Calculated properties

| compound | symmetry | theory | remark | static dielectric constant |
|---|---|---|---|---|
| K2YBiS4 | P2/m | r2SCAN | - | 20.9 |
| trigonal LaAgCdP2 | P3m1 | PBEsol | doubtful | 26.3 |